Computed values

PBEsol run on BPS4 in I-4 finished: C13 = 35.90 GPa, C33 = 67.56 GPa, C44 = 45.53 GPa, Poisson's ratio (Hill) = 0.208, speed of sound (longitudinal, polycrystalline) = 5.490 km s⁻¹, transverse sound velocity vt of the polycrystalline aggregate = 3.332 km s⁻¹
PBEsol run on ZrSiC2 in P3m1, no. 156 finished: C13 = 131.8 GPa, C33 = 225.5 GPa, C44 = 32.44 GPa, Poisson's ratio (Hill) = 0.357, speed of sound (longitudinal, polycrystalline) = 7.200 km s⁻¹, transverse sound velocity vt of the polycrystalline aggregate = 3.392 km s⁻¹